* SnAuMg2La [I4mm]: r2SCAN meta-GGA D(EF) 0.39 per eV per atom
* CoLa2Sr [R3m]: r2SCAN meta-GGA ρ × λ (worst axis) 27.5 ×10⁻¹⁶ Ω m², spin polarization of the current 13 %